DFT (r2SCAN) run on CrIrO4 in Cmmm (remark: the magnetic order is undecided) finished: largest atomic magnetic moment = 2.02 μ_B, magnetization = 0.27 T, abs(P(EF)) = 12 %, energy of the lowest non-ferromagnetic order relative to the ferromagnetic state = 3 meV per magnetic atom
r²SCAN+U run on Li4Cr2Si3O10 in C2/c finished: largest atomic magnetic moment = 3.11 μ_B, magnetization = 0.00 T, energy of the lowest non-ferromagnetic order relative to the ferromagnetic state = -15 meV per magnetic atom
r²SCAN+U run on Ba3Mn2O7 in I4/mmm finished: largest atomic magnetic moment = 2.58 μ_B, magnetization = 0.00 T, energy of the lowest non-ferromagnetic order relative to the ferromagnetic state = -34.1 meV per magnetic atom
DFT (r2SCAN) run on Ga2IrO6 in P42/mnm finished: largest atomic magnetic moment = 0.35 μ_B, magnetization = 0.00 T, abs(P(EF)) = 0.00 %, energy of the lowest non-ferromagnetic order relative to the ferromagnetic state = -16 meV per magnetic atom
DFT (r2SCAN) run on RbNiAs in C2/m finished: largest atomic magnetic moment = 0.35 μ_B, magnetization = 0.00 T, abs(P(EF)) = 0.00 %, energy of the lowest non-ferromagnetic order relative to the ferromagnetic state = -4 meV per magnetic atom
DFT (r2SCAN) run on La5Ag3 in P4/mmm (remark: the magnetic order is undecided) finished: largest atomic magnetic moment = 0.28 μ_B, magnetization = 0.00 T, abs(P(EF)) = 0.00 %, energy of the lowest non-ferromagnetic order relative to the ferromagnetic state = -3 meV per magnetic atom
DFT (r2SCAN) run on CoIr in P-6m2 finished: largest atomic magnetic moment = 2.16 μ_B, magnetization = 1.17 T, abs(P(EF)) = 42.6 %, energy of the lowest non-ferromagnetic order relative to the ferromagnetic state = 47 meV per magnetic atom
DFT (r2SCAN) run on YMn2Co4Ge6 in Cmmm finished: largest atomic magnetic moment = 3.20 μ_B, magnetization = 0.00 T, abs(P(EF)) = 0.00 %, energy of the lowest non-ferromagnetic order relative to the ferromagnetic state = -12 meV per magnetic atom
DFT (r2SCAN) run on MnAlB in Cmcm finished: largest atomic magnetic moment = 2.37 μ_B, magnetization = 0.00 T, abs(P(EF)) = 0.00 %, energy of the lowest non-ferromagnetic order relative to the ferromagnetic state = -97 meV per magnetic atom
DFT (r2SCAN) run on Fe8Ga in R-3 finished: largest atomic magnetic moment = 2.78 μ_B, magnetization = 2.22 T, abs(P(EF)) = 34 %, energy of the lowest non-ferromagnetic order relative to the ferromagnetic state = 263 meV per magnetic atom
r²SCAN+U run on Sc2Cr2O7 in C2/m finished: largest atomic magnetic moment = 1.49 μ_B, magnetization = 0.00 T, energy of the lowest non-ferromagnetic order relative to the ferromagnetic state = -53 meV per magnetic atom
DFT (r2SCAN) run on ThCr2Si2-type BaCo2As2 finished: largest atomic magnetic moment = 1.12 μ_B, magnetization = 0.00 T, abs(P(EF)) = 0.00 %, energy of the lowest non-ferromagnetic order relative to the ferromagnetic state = -8 meV per magnetic atom
r²SCANh run on CrTiO4 in I41md finished: largest atomic magnetic moment = 1.77 μ_B, magnetization = 0.40 T, energy of the lowest non-ferromagnetic order relative to the ferromagnetic state = 10 meV per magnetic atom
r²SCAN+U run on rutile MnF2 finished: largest atomic magnetic moment = 4.26 μ_B, magnetization = 0.00 T, energy of the lowest non-ferromagnetic order relative to the ferromagnetic state = -18 meV per magnetic atom; vs lab value: ordered moment 5 μB (rutile, for Mn)
r²SCAN+U run on Sr2CuF6 in Cmce (remark: the magnetic order is undecided) finished: largest atomic magnetic moment = 0.79 μ_B, magnetization = 0.09 T, energy of the lowest non-ferromagnetic order relative to the ferromagnetic state = 0.0 meV per magnetic atom
DFT (r2SCAN) run on Ni2AlO4 in Fd-3m (remark: the magnetic order is undecided) finished: largest atomic magnetic moment = 1.34 μ_B, magnetization = 0.53 T, abs(P(EF)) = 100 %, energy of the lowest non-ferromagnetic order relative to the ferromagnetic state = 3 meV per magnetic atom